First-principles data

Crystal & Symmetry & System & Method & Remark & Result \\
\hline
MgMnRh4O8 & F-43m & - & DFT (PBE) & - & max. atomic spin moment m$_s$ 4.243 μB; energy relative to the composition-weighted average of MgRh$_2$O$_4$ and MnRh$_2$O$_4$ in their Fd$\bar{3}$m forms -0.548 meV/atom \\
ferroelectric LiNbO3 & R3c & Mo substituting for Nb, 1 in 8 & DFT (PBEsol) & doubtful & max. atomic spin moment m$_s$ 0.608 μB \\
Ruddlesden–Popper Sr$_2$FeO$_3$F & - & - & DFT (PBE) & - & max. atomic spin moment m$_s$ 3.530 μB \\
TiRuO$_4$ & Cmmm & (100) face, 6.5 Å film & hybrid DFT (HSE06) & - & max. atomic spin moment m$_s$ 1.048 μB \\
MnBi2S4 & R-3m & sheet, 2 layers & WC & - & max. atomic spin moment m$_s$ 4.352 μB \\
CdCl2-type cobalt chloride & - & nanosheet, 3 layers & DFT (LDA) & - & max. atomic spin moment m$_s$ 2.465 μB \\
AgFeC$_2$O$_6$ & R$\bar{3}$ & - & DFT (r2SCAN) & not the ground state & max. atomic spin moment m$_s$ 3.974 μB \\
NiZn & - & thin film exposing the (110) face, about 8 Å thick, with Pt for the outermost Zn & BLYP & - & max. atomic spin moment m$_s$ 0.172 μB \\